| crystal | symmetry | functional | electronic density of states near the Fermi level (within about 0.2 eV) [states/eV per atom] | mean Fermi velocity ⟨v_F⟩ [10⁵ m/s] | near-E_F spin polarization [%] | largest atomic spin magnetic moment [μB] |
|---|---|---|---|---|---|---|
| trigonal EuSiCO | P3m1 | LAK | 0.793 | 1.840 | 68.54 | 6.067 |